[r²SCAN] FeCo3Ge [Cmcm], (001) surface, 7.9 Å film: density of states within about 0.2 eV of the Fermi level = 0.568 states/eV per atom, spin polarisation near the Fermi level = -32.10 %, largest spin moment on one atom = 3.204 μB
[mTASK] RbLaW2O8 [C2/m], Cl substituting for O (site 4 of 5), 1 in 16 (remark: doubtful: differences from other cells or methods may come from unequal k-meshes, smearings or other settings): largest spin moment on one atom = 0.834 μB